formula, symmetry, method, result
SrAcMo2O8, "I-4m2, #119", r2SCAN+U, net magnetic moment 0.00 μB/atom
Rb2CuAuBr6, "I4/mmm, #139", r2SCAN+rVV10, electron density of states mass 1.8 m_e; effective density of conduction states at 300 K 5.9e+19 per cm³; distance to the next conduction band 2.73 eV; hole mass 0.27 m_e; hole density of states mass 0.92 m_e; effective density of valence states at 300 K 2.2e+19 per cm³